DFT results

crystal; space group; case; theory; remark; result
SnCu2Te3; Imm2; -; PBEsol+D3; -; density of states within about 0.2 eV of the Fermi level 0.143 states/eV per atom
Sc3Sb2Te; P-3m1; -; GGA-PBEsol; without LO-TO splitting; top optical phonon 227 cm⁻¹
NbWMoTe6; Cm; -; r²SCAN+rVV10; -; volume 26 Å³ per atom
AlGa6Sb6As; R3m; under an applied pressure of 2 GPa; GGA-PBEsol; -; volume 27 Å³ per atom
Ga4AlSb5; Cm; -0.8% biaxial strain in the (11-20) plane; PET-MAD-S 1.6 (machine-learned potential); -; volume 29 Å³ per atom
Zn2PN3; Cmc21; +2.4% uniaxial deformation along [100]; HSE06 hybrid DFT; -; mean electron mass 0.34 electron masses
WC-type ruthenium monoboride; -; -; DFT-LDA; -; volume 10 Å³ per atom
BiGaSe; R-3m; -; rev-vdW-DF2; -; density of states within about 0.2 eV of the Fermi level 0.430 states/eV per atom
SnHf2S4Se2; P3m1; under an applied pressure of 1 GPa; HSE06+D3; -; change in volume -4.083 %
Zn2MgO3; P3m1; -1.2% uniaxial deformation along [11-20]; SevenNet-l3i5+D3(BJ) (machine-learned potential); -; "energy relative to the unstrained cell 0.604 meV/atom; uniaxial stress, positive in tension -1.339 GPa"
Cu3NbV2; P4/mmm; in the unit cell of V2NbIr3; HSE06 hybrid DFT; -; calculated band gap 0.0 eV
ZrRhAl5; P4/mmm; -; PET-OMAD-S (machine-learned potential); -; "elastic constant C44 68.92 GPa; Poisson's ratio (Hill average) 0.247; longitudinal speed of sound in a polycrystal 6.511 km/s; transverse speed of sound in a polycrystal 3.776 km/s; elastic Debye temperature 488.6 K"
Cd3HgSe2Te2; R3m; biaxially strained by -1% in the (10-10) plane; HSE06 hybrid DFT; -; "calculated smallest direct gap 0.622 eV; energy relative to the unstrained cell 1.531 meV/atom; mean in-plane stress, positive in tension -0.687 GPa"
LaGaWO6; P312; -; evGW@r²SCAN; -; calculated band gap 5.2 eV
Sn3As4; P-43m; at 3 GPa; DFT-LDA; -; calculated smallest direct gap 0.684 eV
C6H6N4O2; P-1; under an applied pressure of 6 GPa; HSE06+D3; -; calculated band gap 3.7 eV